{"formula": "CsTlSiF₆", "sg": "P312", "xc": "DFT-r2SCAN", "calculated least direct gap with spin-orbit coupling [eV]": 4.98}
{"formula": "NaAuH3", "sg": "P-1", "xc": "r2SCAN+rVV10", "calculated least direct gap with spin-orbit coupling [eV]": 2.08}
{"formula": "Tl3CeBi3Se8", "sg": "R-3m", "xc": "r2SCAN+rVV10", "calculated least direct gap with spin-orbit coupling [eV]": 0.21}
{"formula": "TlY(SO4)2", "sg": "P-3m1", "xc": "DFT-r2SCAN", "calculated least direct gap with spin-orbit coupling [eV]": 5.20}